formula; symmetry; case; method; remark; defect formation energy [eV]
SrPtGa6; P4/mmm; neutral Pt vacancy, 32-atom cell, from the pure elements; WC; doubtful: it includes the strain energy of another functional's geometry; 2.53